Calculated properties

compound, symmetry, measured, functional, theoretical E_gap [eV]
HgO2, #61, -, HSE06, 1.95
Nb2C, #164, "NbC0.5 (alloy, orthorhombic): band gap 0 eV (a metal, no gap)", r²SCAN+D4, 0.00